Calculated properties

A selenium dopant on a phosphorus site (SeP) in MgZnSi₂P₄ (I4̄) (1 out of 16) was studied in HSE06, where its substitution energy equals 0.87 eV.